Computed values

DFT-r2SCAN predicts that Mg2Al3TiS8 (No. 166) has an energy offset ΔE to the next same-spin valence band of 1.34 eV. DFT-r2SCAN gives Na3Y2NpS6 (No. 12) an energy offset ΔE to the next same-spin valence band of 0.02 eV. r²SCAN+U gives Ca4MnF10 (R-3m) an energy offset ΔE to the next same-spin valence band of 0.04 eV. r²SCAN+U gives lead cobalt tungstate (Pb2CoWO6) (No. 12) an energy offset ΔE to the next same-spin valence band of 0.13 eV. DFT-r2SCAN predicts that Ba3Ho2Cu2PtO10 (No. 12) has an energy offset ΔE to the next same-spin valence band of 0.10 eV. r²SCAN+U predicts that MnPtSnO6 (No. 102) has an energy offset ΔE to the next same-spin valence band of 0.00 eV. r²SCAN+rVV10 gives C16H6Cu2N16 (No. 14) an energy offset ΔE to the next same-spin valence band of 0.00 eV. r²SCAN+U predicts that Cu5Cr2O2(PO4)4 (No. 5) has an energy offset ΔE to the next same-spin valence band of 0.01 eV. DFT-r2SCAN predicts that Np2O2S (P-3m1) has an energy offset ΔE to the next same-spin valence band of 0.00 eV. r²SCAN+U+rVV10 predicts that CdFe2I8 (C2/m) has an energy offset ΔE to the next same-spin valence band of 0.00 eV. DFT-r2SCAN gives CaPdIO6 (No. 163) an energy offset ΔE to the next same-spin valence band of 0.00 eV. r²SCAN+U gives TaWO4 (No. 65) an energy offset ΔE to the next same-spin valence band of 0.20 eV. r²SCAN+U gives NaZnVCl6 (P-31c) an energy offset ΔE to the next same-spin valence band of 0.00 eV. r²SCAN+U gives YCoW2O8 (P2) an energy offset ΔE to the next same-spin valence band of 0.05 eV. r²SCAN+U gives Y2FeSbO7 (No. 74) an energy offset ΔE to the next same-spin valence band of 0.54 eV. DFT-r2SCAN gives K2AcPuO6 (No. 14) an energy offset ΔE to the next same-spin valence band of 0.00 eV.